Sc6CoSb2 (P-62m); GGA-PBEsol; modulus of elasticity in shear: 46 GPa; Young's modulus (Y): 116 GPa
Mg3CoAl2O8 (C2/m); r2SCAN+U; modulus of elasticity in shear: 90 GPa; Young's modulus (Y): 231 GPa